Simulation summary

We ran rev-vdW-DF2 on orthorhombic lead(II) oxide (at 1 GPa) and found that its mean electron effective mass is 0.30 m_e.